Compound  Symmetry  System  Functional  Remark  Result
lanthanum disilicide  I41/amd  ideal stoichiometry  PBEsol + transition-state theory with r2SCAN vibrations  the same calculation in r2SCAN missed its lab check on diffusion in compounds; leaves out a mechanism that could be faster; a lower path may exist  Arrhenius activation energy at 300 °C of the net-transport (not tracer) diffusivity of La (along c) 3.87 eV; log10 of the net-transport (not tracer) diffusivity of La in cm²/s at 100 °C (along c) -53.3; log10 of the net-transport (not tracer) diffusivity of La in cm²/s at 300 °C (along c) -34.9; log10 of the net-transport (not tracer) diffusivity of La in cm²/s at 400 °C (along c) -29.9
Al2La  Fd-3m  0.2 at.% excess La  RPBE + transition-state theory with r2SCAN vibrations  the same calculation in r2SCAN missed its lab check on diffusion in compounds; a lower path may exist  Arrhenius activation energy at 300 °C of the net-transport (not tracer) diffusivity of La 1.49 eV; log10 of the net-transport (not tracer) diffusivity of La in cm²/s at 100 °C -25.3; log10 of the net-transport (not tracer) diffusivity of La in cm²/s at 300 °C -18.3; log10 of the net-transport (not tracer) diffusivity of La in cm²/s at 400 °C -16.3